Calculated properties

We ran DD-RSH-CAM on Pb on Zn's site in Zn2SnO4 in P4122 (on the 4c site with 4 O neighbours at a mean 1.99 Å) and found that its zero-phonon line for hole capture in charge state +1 is 2.67 eV, its reorganisation energy λ for hole capture by a centre of charge +1 is 1.11 eV, its average vibrational quantum for hole capture by a center of charge +1 is 71 meV, its HR factor S, lower limit (h⁺ capture, charge state +1) is 15.6, its classical barrier for nonradiative hole capture in charge state +1 is 0.54 eV and its photoluminescence peak energy for radiative recombination of a valence-band hole with the defect in charge state +1 is 1.55 eV.